Crystal & Space group & Case & Method & Remark & Result \\
\hline
GeSi₃ & P3m1, no. 156 & - & GFN1-xTB (tight binding) & - & computed energy band gap 0.32 eV \\
LiMnSnO4 & Imma & - & r2SCAN & - & largest single-site spin moment (m_max) 3.750 μ_B \\
SnSi₃ & Fmm2, no. 42 & +3% [001] uniaxial strain & GFN1-xTB (tight binding) & without LO-TO splitting & top zone-centre optical mode 471 cm⁻¹ \\
Mo₃B & Cmcm, no. 63 & - & MS2 & - & near-Fermi-level density of states (DOS, window half-width ≈ 0.2 eV) 0.638 states/eV per atom \\
Sr₅Bi₃ & P6₃/mcm, no. 193 & -0.75% [11-20] uniaxial strain & PET-OMat-S (machine-learned potential) & - & mean atomic volume 39.2 Å³/atom \\
AgP₂ & P2₁/c, no. 14 & biaxially strained by -1% in the (001) plane & PBEsol & doubtful: the k-points may have missed a band edge, or a crossing of bands & effective mass of electrons 0.44 mₑ \\
LiPF4 & P-43m & - & PBEsol & without LO-TO splitting & top zone-centre optical mode 537 cm⁻¹ \\
TiSiO₄ & P2, no. 3 & biaxially strained by +1.5% in the (100) plane & PBEsol & - & mean atomic volume 16.4 Å³/atom \\
Hg₂SSe & Cm, no. 8 & biaxially strained by +2.4% in the (001) plane & LDA & - & computed energy band gap 0.00 eV \\
PbFCl-type BaFBr & - & ε = +2.4% along [110], all other strain components zero & PET-OMat-S (machine-learned potential) & - & energy relative to the unstrained structure 2.726 meV per atom; tension-positive uniaxial stress 1.333 GPa \\
HfWO₄ & P4/mmm, no. 123 & -0.75% [001] uniaxial strain & PBEsol & - & mean atomic volume 10.1 Å³/atom \\
Ga8TeSe7 & P3m1 & - & PET-OMat-S+D3(BJ) (machine-learned potential) & without LO-TO splitting & top zone-centre optical mode 296 cm⁻¹ \\